Simulation summary

| Formula | Symmetry | Case | Functional | Remark | Result |
|---|---|---|---|---|---|
| Mn₂Ni₉Sb | P4/mmm | neutral Sb_Mn, 48 atoms/cell | PBEsol | - | mean density of states in a window of roughly ±0.4 eV centred on EF 0.958 states/eV per atom; spin polarization near the Fermi level 9.53 %; total magnetic moment per cell 32.98 μB; maximum site-projected spin moment 3.176 μB |
| Be₂MgZn₅S₈ | Amm2 | - | HSE06 | - | average distance between Mg and its 4 nearest neighbours 2.424 angstrom |
| (001) SrAg₂Te₂ surface | C2/c | 13.5 Å thick film | HSE06 | - | calculated Eg (direct) 1.668 eV |
| InGa₂P₃ | P2 | neutral V_P (next to 3 Ga and 1 In), pure-element reservoirs, 24-atom supercell | PBEsol | - | formation enthalpy 2.64 eV |
| ZnMoF₆ | C2/m | - | r²SCAN+rVV10 | doubtful | directional harmonic mean hole mass ⟨1/mh*⟩⁻¹ 6.282 m₀ |
| (100) LaYBC₂ surface | I4mm | 9.4 Å thick film | HSE12 | doubtful: it includes the strain energy of another functional's geometry | E_surf 1.51 J/m^2 |
| CrFeRh₁₄ | P4/mmm | Ru_Rh (site 2 of 5), on 1 of 28 sublattice sites | r²SCAN | - | mean density of states in a window of roughly ±0.4 eV centred on EF 1.131 states/eV per atom; spin polarization near the Fermi level 9.45 %; total magnetic moment per cell 10.86 μB; maximum site-projected spin moment 3.426 μB |
| RuPtAgAl | F-43m | neutral Al-on-Ag antisite, 32-atom cell, from the pure elements | PET-OMAD-S (machine-learned potential) | - | formation enthalpy -3.40 eV |
| CaZr₅N₆ | - | (010) surface slab, approx. thickness: 15 Å, orientation: {110} (parent cubic basis), substitution: As for outermost N | PBEsol | - | work function φ 4.52 eV |
| LaAu2In2 | I4/mmm | - | r²SCAN | - | formation energy per atom -0.71 eV atom⁻¹ |
| (010) Ca₂Zn₃In surface | Cm | 4.5 Å thick film | HSE06 | doubtful: it includes the strain energy of another functional's geometry | E_surf 0.84 J/m^2 |
| (001) TiTa₅W₆ surface | Immm | 13.6 Å thick film | PBEsol | - | E_surf 3.07 J/m^2 |